| crystal | space group | case | theory | remark | result |
|---|---|---|---|---|---|
| ordered AlP0.5As0.5 | Pmc2_1, No. 26 | - | PBE | - | enthalpy of formation -0.6 eV per atom |
| TaNb3V2C6 | C2/m | - | PBEsol | - | lattice constant a 10.18 Å; b-axis length 3.084 Å; unit-cell parameter c 8.701 Å; volumetric mass density 8.511 g/cm3; mean distance to the closest neighbouring atom 2.136 Å; interaxial angle β in the conventional cell 115.1 ° |
| GaAl2Sb3 | P3m1 | neutral Al vacancy (site 1 of 2), 24-atom cell, from the pure elements | PBE | doubtful: it includes the strain energy of another functional's geometry | formation energy E_f 1.9 eV |
| calcium molybdenum oxide (001) surface | I4_1/a, No. 88 | film thickness 13.8 Å | r2SCAN | - | surface energy per unit area 0.6 J/m^2 |
| TiNbC2 | R-3m, No. 166 | neutral Nb-site vacancy (V_Nb), simulation box of 28 atoms | r2SCAN | - | average nearest-neighbor outward relaxation at the defect site 0.069 Å; maximum atomic displacement in the host lattice 0.077 Å |
| ordered Mg0.5Zn0.5O | - | (001) film, ~9 Å thick ({100} of the parent cubic lattice), outermost Zn replaced by Sn | HSE06@PBE | - | calculated minimum direct band gap 3.697 eV |
| TiWGe2Si2 | C2, No. 5 | - | PBEsol | - | lattice constant a 4.750 Å; b-axis length 8.422 Å; unit-cell parameter c 4.921 Å; volumetric mass density 8.332 g/cm3; mean distance to the closest neighbouring atom 2.542 Å; interaxial angle β in the conventional cell 118.7 ° |
| TiTaAlC | P-3m1, No. 164 | Zn-on-Al substitution (Zn_Al), sublattice concentration 1/8 | PBE | - | DOS within ~0.4 eV of EF 0.349 states/eV per atom |